Calculated properties

r2SCAN predicts that HfTiMn<sub>3</sub>Si (space group R3m) has a largest local moment of 2.53 μB, a μ<sub>0M</sub> of 0.17 T and an absolute DOS spin polarization at E<sub>F</sub> of 3 %.